B2 TiCo (space group Pm-3m) by r2SCAN, for its lowest face => E_surf 2.30 J/m^2, workfunction ϕ 4.17 eV
(SF6)(SeF6)7 (space group R-3) by HSE06+D3 => calculated band-gap energy 7.25 eV
Rh₇TaSe₃₆Cl₂₄ (space group P1) by r2SCAN+rVV10 (remark: the magnetic order is undecided) => magnetic moment per atom 0.03 Bohr magnetons per atom
Nb₄N₅ (space group I4/m), dilute Po dopant by r2SCAN => E_sol(Po_Nb) 5.62 eV, enthalpy of solution of Po substituting for Nb at the solubility limit 5.62 eV, volume change per Po atom substituting for Nb 10.8 Å³, Po–vacancy binding energy for Po on the Nb site 1.24 eV
Mg₃CdS₄ (space group R-3m) by r2SCAN+rVV10 => magnetic moment per atom 0.00 Bohr magnetons per atom
Sr2HoBiO6 (space group P21/c) by r2SCAN (remark: 4f moments left out) => magnetic moment per atom 0.00 Bohr magnetons per atom
Sr₂CdP₂ (space group Cmc2₁) by r2SCAN+rVV10 => formation energy per atom -1.10 eV per atom
m-Ni₄B₃, (11-1) surface plane, nonmagnetic calculation by r2SCAN => surface energy γ 2.13 J/m^2
SrCu₂Ga₃ (space group Cmcm), Nᵢ defect by r2SCAN => interstitial nitrogen binding energy 0.71 eV, excess volume of the cell with one added N atom over the pristine cell 3.3 Å³, net spin moment change of the simulation cell after inserting one nitrogen atom 0.00 Bohr magnetons
Y₃Pd₂Au₃ (space group P-62m), (10-10) surface plane by r2SCAN => surface energy γ 1.23 J/m^2
NaCH₂ON₅·2H₂O (space group C2/c) by HSE06 => calculated Eg^dir 5.06 eV
BaMg₁₁Al (space group C2/m) by r2SCAN => magnetic moment per atom 0.00 Bohr magnetons per atom
Mg₃HgSe₄ (space group P-43m) by r2SCAN => crystallographic density Dx 4.52 g/cm³, energy above the lowest-energy combination of other phases 12 meV atom⁻¹, cohesive energy (E_coh) 3.12 eV per atom
EuH2 (space group Pnma) by r2SCAN => maximum local moment m_max 6.58 Bohr magnetons, magnetic polarization J 2.05 T, energy change from FM to the most stable non-FM ordering 17 meV per magnetic atom
CdBeTe₂ (space group Pna2₁) by HSE06 => formation energy per atom -0.52 eV per atom
Sc₃PS₂ (space group Immm), anion: S by r2SCAN => ΔE_rxn for hydrolytic decomposition yielding H₂S -1.90 eV per H₂O